At the DFT (r2SCAN) level, the recoil ejection of SiF(NH2) from the surface of β-Si$_{3}$N$_{4}$(0001) with 6.0 NH$_{2}$ and 6.0 NH per nm², after adding 0.7 HF per nm² (center-of-mass impulse on SiF(NH$_{2}$) along the outward normal, with its Si atom 1.57 Å below the highest atom and 2 Si-N bonds to the substrate, cell area 1.50 nm², T = 0 K) (remark: not checked against measurements) shows an unrelaxed binding energy of SiF(NH$_{2}$) (cost of removal as a neutral unit, all atoms fixed) of 8.57 eV.
According to rev-vdW-DF2, the reaction Al(N(CH3)2)2(Cp)* → Al(N(CH3)2)(Cp)* + N(CH3)2* on Al-terminated D023-ZrAl3(110) (remark: this method missed its lab check) has a reaction barrier measured from the adsorbed reactant of 0.47 eV and a transition-state energy relative to the gas-phase reactant of -2.61 eV.